DFT results

| crystal | space group | case | method | remark | result |
|---|---|---|---|---|---|
| rhombohedral Al1 Li1 O6 Pb2 | R3 | - | r2SCAN-L | - | volume 11.5 Å³/atom |
| tetragonal Nb1 Sb1 Ti1 | P4/nmm | - | GGA-PBEsol | - | Drude plasma energy (mean over directions) 3.914 eV; Drude plasma energy (in the basal plane) 4.498 eV; Drude plasma energy (along c) 2.344 eV; resistivity times mean free path, ρλ (mean over directions) 12.44 10⁻¹⁶ Ω m²; resistivity times mean free path, ρλ (in the basal plane) 9.482 10⁻¹⁶ Ω m²; resistivity times mean free path, ρλ (along c) 33.01 10⁻¹⁶ Ω m² |
| tetragonal P2 Sc1 Ti1 | P4/mmm | - | GGA-PBEsol | without LO-TO splitting | top optical phonon 414 cm-1 |
| cubic Li1 Rh1 Sn1 Zr1 | F-43m | (001)-plane biaxial strain: -2.25%, cell clamped out of plane | evGW@r2SCAN | - | theoretical band gap 1.81 eV |
| cubic As1 Hf3 Ta1 | Pm-3m | - | vdW-DF | - | energy of formation 0.49 eV/atom |
| Cd3SeTe2 | I-4m2 | - | PBEsol+D3 | - | energy of formation -0.39 eV/atom |
| rhombohedral Mo1 N3 Ta2 | R32 | uniaxial ε_[0001] = +2%, ε_⊥ = 0 | AM05 | - | theoretical band gap 0.00 eV |
| rhombohedral Ga1 N1 Ti2 | R-3m | 10 GPa | PET-OMAD-S (machine-learned potential) | without LO-TO splitting | top optical phonon 655 cm-1 |
| Rh2Au3 | I4/mmm | - | HSE | - | theoretical band gap 0.00 eV |
| Ag2ZrCl6 | R-3 | - | HSE06+D3(BJ) | - | lowest optical phonon at the zone centre (negative if imaginary) 12.11 cm⁻¹ |
| tetragonal S1 Si1 Y2 | I4₁/amd | - | r²SCAN | - | density 4.243 g/cm³; mean distance to the nearest neighbour 2.852 Å; lattice constant a 5.705 Å; lattice constant c 11.45 Å; mean distance from the S site to its 6 nearest neighbours 2.855 Å |
| MgZn7S5Se3 | P3m1 | - | r2SCAN+rVV10 | - | volume 20.9 Å³/atom |
| monoclinic Ga4 N3 Sb1 | Pm | - | PET-OMat-S (machine-learned potential) | - | volume 16.6 Å³/atom |
| Cu2FeCl4 | I-42m | - | HSE | - | volume 23.6 Å³/atom |
| OsGa | Pm-3m | on the lattice of FeGa | r²SCAN | - | theoretical band gap 0.00 eV |
| monoclinic Nb1 S2 Se1 Te1 W1 | Pm | - | r2SCAN+rVV10 | - | density of states within about 0.4 eV of the Fermi level 0.377 states/eV per atom; highest zone-centre vibration of the computed cell 398.7 cm⁻¹ |
| tetragonal Cu5 In1 Te1 | P4/mmm | - | r2SCAN+rVV10 | - | volume 15.6 Å³/atom |
| monoclinic N6 Zn1 | C2 | -0.8% equibiaxial strain in (001) | r2SCAN+D3(BJ)-ATM | - | mean electronic relative permittivity 2.951; long-wavelength refractive index (mean over directions) 1.718 |
| rhombohedral ordered TlGaSe₁.₅Te₀.₅ | R3m | - | r2SCAN+rVV10+SOC | - | volume 28.8 Å³/atom |
| rhombohedral Ba2 Ge1 Pd1 | R3m | - | r2SCAN+rVV10 | - | density of states within about 0.2 eV of the Fermi level 0.536 states/eV per atom; mean Fermi velocity 3.374 10⁵ m/s |
| trigonal Hf1 Mo1 Se2 Te2 | P-3m1 | - | HSE | doubtful: it includes the strain energy of another functional's geometry | energy of formation -0.78 eV/atom |
| tetragonal C1 Mo2 Si2 Y1 | P4/mmm | - | r²SCAN | - | lattice constant a 4.202 Å; lattice constant c 5.289 Å; density 6.206 g/cm³; mean distance to the nearest neighbour 2.271 Å |
| HfNbC | Pmn21 | - | r²SCAN | - | volume 15.2 Å³/atom |
| cubic Cu7 Ti1 | Fm-3m | in the TiIr₇ lattice | r2SCAN+rVV10 | doubtful | net moment 0.22 μB/atom |